Simulation summary

Task: estimate the HSE06 result for an O atom (bonded to 2 Al at 1.80 to 1.83 Å and 1 Ga at 1.95 Å; 2.6 Å from the defect's centre; 1.2 Å into the amorphous Al2O3 from the interface) at an O vacancy (charge 0; 0.8 Å into the β-Ga2O3 from the interface) in a stack of amorphous Al₂O₃ layer on beta-Ga₂O₃(2̄01) (remark: one small model of the interface; the glass has partly ordered).
Answer: IAO partial charge on O in the ground state -0.83 e

Task: estimate the PBEsol on HSE06 geometries result for nickel incorporated on the tin sublattice in tetragonal rutile SnO₂ (charge +1, spin 1/2, about C2v symmetry, nucleus: O with 1 Ni at 1.85 Å and 2 Sn at 2.11 Å, 3.78 Å from the atom with the most spin) (remark: the sign means little, as η is near 1).
Answer: ¹⁷O NQCC 7.23 MHz

Q: What does PBEsol with a finer k-mesh on r2SCAN+rVV10 geometries give for a short-circuited metal-ferroelectric-metal stack of orthorhombic Pca2_1 Hf₀.₅Zr₀.₅O₂(001) with VO₂-terminated SrVO₃(001) on both sides (8 cation planes thick, ordered alloy, cubic perovskite SrVO3 strained to fit the film, abrupt single-domain model, polarization counted from cubic fluorite) (remark: the same calculation in HSE06 missed its lab check; the electrode is strained by up to 6.8%; an electrode reconstructed; sensitive to spin)?
A: The hole Schottky barrier height with polarization pointing toward the interface is 1.47 eV.

Task: estimate the HSE06 result for a complex of tellurium incorporated on the arsenic sublattice and an arsenic-on-gallium antisite in cubic GaAs (charge 0, spin 1/2, about C3v symmetry, nucleus: As with 3 Ga at 2.44 to 2.45 Å and 1 As at 2.51 Å, 2.51 Å from the atom with the most spin, mean of 3 alike).
Answer: ⁷⁵As NQCC 53.9 MHz, electric field gradient asymmetry parameter 0.10, site spin magnetisation (Voronoi-cell integration) 0.112 electrons, s-orbital spin population in the atom's PAW sphere 0.006 electrons, p-projected spin magnetization within the atom's PAW sphere 0.050 electrons and d-orbital spin population in the atom's PAW sphere 0.001 electrons

Task: estimate the transition-state theory on rev-vdW-DF2//r2SCAN+rVV10 result for the etch step (*O)SiF3 + HF(g) + HF(g) → *OH + HF(g) + SiF4(g) (HF breaking the last Si-O back bond, with a second HF as the proton's relay; once the site has reacted with 2 HF) on a-SiO₂ with a free-OH surface coverage of 1.4 groups/nm² (Si center with bond distances of 1.56, 1.57 and 1.58 Å to F and 1.59 Å to O before reaction, 1.59 Å bond cleaved, 1.45 nm² simulation cell) (remark: r2SCAN+rVV10 missed its lab check on barriers; a higher saddle may lie on the way; one patch of a glass that a learned potential made; one site of one small amorphous model; the products lie above the transition state; the surface is metastable, as it has a lower form).
Answer: log10 of the rate constant in s⁻¹ for reaction from the adsorbed state at 25 °C -3.4, log10 of the rate constant in s⁻¹ for reaction from the adsorbed state at 250 °C 3.0 and log10 of the rate constant in s⁻¹ for reaction from the adsorbed state at 600 °C 6.3

Q: What does ωB97M-V//ωB97X-D3(BJ) give for the gas-phase ligand exchange SiH2I2 + Si(CH3)3(N(CH3)2) → SiHI2N(CH3)2 + SiH(CH3)3?
A: The κ_Eck at 100 °C for the highest-lying TS is 1, the κ_Eck at 200 °C for the highest-lying TS is 1, the κ_Eck at 300 °C for the highest-lying TS is 1 and the κ_Eck at 400 °C for the highest-lying TS is 1.

Task: estimate the CCSD(T)//ωB97X-D3(BJ) result for the gas-phase formation of SiCl₂(NH₂)₂ and HCl from SiCl₃NH₂ and NH₃ by protonolysis.
Answer: ΔH_rxn at 298 K 12.4 kJ mol⁻¹

Q: What does rev-vdW-DF2 give for Si₃H₈* → SiH₃SiH₂SiH₂* + H* on Si-terminated C54-TiSi₂(111) with 15.4 F/nm² preadsorbed (1.36 nm² of surface per periodic cell) (remark: the layer has a lower arrangement that the search missed; the surface itself rearranges; counts from the reactant's rearranged layer; may include a further rebuilding of the surface)?
A: The Si-H separation at the saddle point for the dissociating bond is 1.93 Å, the transition-state imaginary-mode wavenumber with immobile slab atoms, sign dropped is 687 cm⁻¹, the net adsorbate charge at the transition state from Bader analysis is -0.07 e and the ΔE_ZPE‡ for the forward reaction is -0.06 eV.

Task: estimate the PBEsol ΔSCF on HSE06 geometries result for a Si atom (bonded to 4 O at 1.59 to 1.71 Å; 3.8 Å from the defect's centre; 0.9 Å into the amorphous SiO2 from the interface) at interstitial O (charge 0; 0.7 Å into the amorphous SiO2 from the interface) in a stack of non-crystalline HfO₂ layer over a non-crystalline SiO₂ underlayer (remark: atoms' shifts narrowly missed their lab check; one small model of the interface; includes a wider rearrangement of the stack; atoms move off their sites; the frozen core made Si's shifts 12% too large in test molecules).
Answer: Si 2p chemical shift from the average binding energy in the bulk-like region of the amorphous SiO₂ in the absence of the defect -0.50 eV, silicon 2p chemical shift excluding final-state screening, referred to the average photoemission line inside the amorphous SiO₂ film without the defect -0.10 eV and Si 2p binding energy shift arising from final-state effects, relative to the average line inside the amorphous SiO₂ in the absence of the defect -0.40 eV

Q: What does HSE06 give for monoclinic Hf₀.₅Zr₀.₅O₂, space group P21/c, with Sc on 6.25% and P on 6.25% of cation sites (zero pressure, one Hf₁₄Zr₁₄Sc₂P₂O₆₄ SQS) (remark: not checked against measurements)?
A: The pseudocubic lattice parameter, shortest axis is 5.127 Å, the intermediate pseudocubic lattice parameter is 5.181 Å and the length of the longest pseudocubic cell edge is 5.350 Å.

Task: estimate the PBEsol ΔSCF on r2SCAN+rVV10 geometries result for a C atom (bonded to H, 2 C and Mg; one of 3 alike) of intact adsorbed MgCp2 on clean Co(0001) (surface concentration Γ = 1.19 nm⁻²) (remark: its lab check passed, but had no case like this; partly dissociated, with a bond stretched by over 18%; at best metastable, as a reacted form is lower).
Answer: C 1s BE (vs. EF, one-point calibration to experiment) 284.38 eV

Task: estimate the LAK on r2SCAN geometries result for an O atom (bonded to 1 Ga and 2 Zn; 3.20 Å from the defect) at an O vacancy holding one H (charge +1; as H on metal; the missing O was bonded to 1 Ga and 2 Zn; nearest metals Ga at 1.9 Å, Zn at 1.9 Å, Zn at 2.5 Å, Ga at 3.3 Å and Zn at 3.4 Å) in amorphous In-Ga-Zn oxide (In:Ga:Zn = 1:1:2) (remark: such values missed their lab check; a learned potential made the glass).
Answer: ¹⁷O QCC (C_Q) 4.27 MHz

Task: estimate the HSE06 result for a complex of lanthanum incorporated on the aluminum sublattice and germanium incorporated on the aluminum sublattice in sapphire (Al₂O₃) (charge +2, spin 1/2, about C1 symmetry, nucleus: O with 4 Al at 1.86 to 1.98 Å, 2.57 Å from the atom with the most spin).
Answer: a_iso(¹⁷O) -3.76 MHz, ¹⁷O anisotropic HFCC A_aniso (A∥ = A_iso + 2A_aniso) -5.19 MHz, ¹⁷O NQCC 2.14 MHz, electric field gradient asymmetry parameter 0.56, site spin magnetisation (Voronoi-cell integration) 0.027 electrons and s-orbital spin population in the atom's PAW sphere 0.001 electrons

Task: estimate the HSE06 result for a V_N–F complex near the Si₃N₄/polar Al₀.₂₅Ga₀.₇₅N interface (in Al₀.₂₅Ga₀.₇₅N, 3.9 Å from the metal-polar Al₀.₂₅Ga₀.₇₅N(0001)/Si₃N₄ interface (no. 1)) (remark: one site in one model).
Answer: total spin moment in charge state +2 0.00 μ_B, d_min of the F atom (bond to Ga, q = +2) 2.156 Å and IAO charge of the F atom, charge state +2 -0.44 e

Task: estimate the rev-vdW-DF2 result for CH on the Si-terminated tetragonal WSi₂(112) surface at an initial N coverage of 12.1 atoms/nm² (1.24 nm² of surface per periodic cell) (remark: the surface itself rearranges; the layer rearranges into a higher form than its reference, and a lower one may exist; the layer has a lower arrangement that the search missed; may include a further rebuilding of the surface).
Answer: closest C(ads)–Si(surf) contact 1.80 Å, closest C(ads)–W(surf) contact 2.37 Å and d_C–H of the adsorbed species 1.09 Å

Q: What does HSE06 on r2SCAN geometries give for a Zn atom (bonded to 4 O; 3.60 Å from the defect) at interstitial H (charge -1; as H on metal; nearest metals Ga at 1.7 Å, Zn at 1.7 Å, Ga at 2.6 Å, Zn at 2.9 Å and Zn at 3.3 Å) in amorphous Ga-Zn-O with Ga:Zn = 1:2 (remark: such values missed their lab check; a learned potential made the glass; usually not the lowest form at this charge)?
A: The ⁶⁷Zn quadrupolar coupling constant C_Q is -21.0 MHz.